compound  symmetry  observed  method  result
RbBi2F7  Pmmn  -  GGA-PBEsol  electronic permittivity 2.86; lowest optical vibration at Γ 21 cm⁻¹; highest vibration at Γ, with the longitudinal shift 445 cm⁻¹; static birefringence 1.99; lowest polar vibration 40 cm⁻¹
sulvanite copper niobium selenide  -  -  r²SCAN  electronic permittivity 7.19
Pb2SnIF5  Cm  -  r²SCAN  electronic permittivity 4.44
Na5SbS4Cl2  Amm2  -  r²SCAN  electronic permittivity 3.20
CuAuI2  Cccm  -  r²SCAN  electronic permittivity 5.26
PbI2 (lead(II) iodide)  C2/m  PbI2 (2H, P-3m1): electronic permittivity = 5.9 (along c)  r²SCAN  electronic permittivity 6.25
K3Ba3AsP2  Imm2  -  r²SCAN  electronic permittivity 5.50
Ba3Ti3O6(BO3)2  P31m  -  r²SCAN  electronic permittivity 4.32; lowest optical vibration at Γ 73 cm⁻¹; highest vibration at Γ, with the longitudinal shift 1379 cm⁻¹
RbTlTi2O5  Cm  -  r²SCAN  electronic permittivity 4.19; lowest optical vibration at Γ 38 cm⁻¹; highest vibration at Γ, with the longitudinal shift 896 cm⁻¹
KAuSe  Cmme  -  r²SCAN  electronic permittivity 4.55
LiAs4O6Br  C2/m  -  r²SCAN  electronic permittivity 3.79
BaLuBiS4  Pnma  -  GGA-PBEsol  electronic permittivity 8.28; lowest optical vibration at Γ 37 cm⁻¹; highest vibration at Γ, with the longitudinal shift 316 cm⁻¹; mean frequency of the polar vibrations 128 cm⁻¹
RbAgTa2O6  R3m  -  r²SCAN  electronic permittivity 5.33; lowest optical vibration 58 cm⁻¹; highest vibration at Γ, with the longitudinal shift 921 cm⁻¹; frequency of Ag in step with its own copies 61 cm⁻¹
β-silver iodate  -  -  r²SCAN  electronic permittivity 4.72
Li2TiGeO5  Pmn21  -  r²SCAN  electronic permittivity 3.50; lowest optical vibration 96 cm⁻¹; highest vibration at Γ, with the longitudinal shift 931 cm⁻¹; polar coupling factor 1/ε∞ − 1/ε0 0.209
Zn3AlAsTe3  R3m  -  r²SCAN  electronic permittivity 8.21
NaZn2Cl5  P21  -  r²SCAN  electronic permittivity 2.71
wurtzite gallium arsenide  P63mc  GaAs (zincblende, F-43m): electronic permittivity = 10.75  HSE06+D3  electronic permittivity 10.13; lowest optical vibration at Γ 58 cm⁻¹; highest vibration at Γ, with the longitudinal shift 303 cm⁻¹
Ce2ZrO6  P-3m1  -  r²SCAN  electronic permittivity 6.48; lowest optical vibration 64 cm⁻¹; highest vibration at Γ, with the longitudinal shift 602 cm⁻¹; largest principal refractive index 2.57; largest principal Born charge of Zr 6.26 e
TlAlMo2O8 (thallium aluminum molybdate)  P-3m1  -  r²SCAN  electronic permittivity 3.26; lowest optical vibration at Γ -22 cm⁻¹; highest vibration at Γ, with the longitudinal shift 1013 cm⁻¹
Cs2RbYCl6  Fm-3m  -  r²SCAN  electronic permittivity 2.47
Pb3IBrF4  I4mm  -  r²SCAN  electronic permittivity 4.71
WSI  F-43m  -  r²SCAN  electronic permittivity 8.16; lowest optical vibration at Γ 87 cm⁻¹; highest vibration at Γ, with the longitudinal shift 435 cm⁻¹; polar coupling factor 1/ε∞ − 1/ε0 0.0038
BiOBr2  C2/m  -  r²SCAN  electronic permittivity 5.39
paraelectric lithium niobate  -  LiNbO3 (R3c): electronic permittivity = 4.5 (single crystal, at 1060 nm, square of refractive index at 1.06 um)  HSE  electronic permittivity 5.18; lowest optical vibration at Γ -224 cm⁻¹; highest vibration at Γ, with the longitudinal shift 907 cm⁻¹
V2O5 (vanadium(V) oxide)  Cc  V2O5 (Pmmn): electronic permittivity = 4  r²SCAN  electronic permittivity 5.19; lowest optical vibration at Γ 76 cm⁻¹; highest vibration at Γ, with the longitudinal shift 1083 cm⁻¹; mean frequency of the polar vibrations 218 cm⁻¹
HfNI  Pmmn  -  r²SCAN  electronic permittivity 5.56
CsGaO2  Ima2  -  r²SCAN  electronic permittivity 3.31; lowest optical vibration at Γ -56 cm⁻¹; highest vibration at Γ, with the longitudinal shift 832 cm⁻¹
PbLaCuS3  Cmcm  -  r²SCAN  electronic permittivity 8.38
chalcopyrite copper gallium sulfide  I-42d  electronic permittivity = 6.15 (298 K)  r²SCAN  electronic permittivity 7.43; lowest optical vibration at Γ 84 cm⁻¹; highest vibration at Γ, with the longitudinal shift 389 cm⁻¹; mean frequency of the polar vibrations 260 cm⁻¹
K2PdAs2  Cmcm  -  r²SCAN  electronic permittivity 7.53
TeSe  P3221  -  r²SCAN  electronic permittivity 15.59